Within r2SCAN+rVV10 on rescaled rev-vdW-DF2 geometries, H in-diffusion at Ru(10$\bar{1}$5) (stepped surface) (10 H adatoms per cell (9.9 per nm²), the least tightly bound one going from its lowest-energy adsorbed state to its lowest-energy absorbed state up to 2.15 Å deep, the rest staying on the surface) (remark: not checked against measurements) is found to have an overall ΔE‡ (no ZPE correction) of 1.17 eV.

Within RPBE on rescaled rev-vdW-DF2 geometries, outward diffusion of F at the Si-terminated IrSi(011) surface (axes b < a < c, the most weakly bound atom of an adsorbed layer of 5.1 F atoms/nm² (4 per cell), with the others left on the surface, from its most stable site 2.15 to 4.3 Å deep to that up to 2.15 Å deep) (remark: not checked against measurements; a whole plane shifted sideways, so it may depend on the slab's size) is found to have an overall ΔE‡ (no ZPE correction) of 0.62 eV.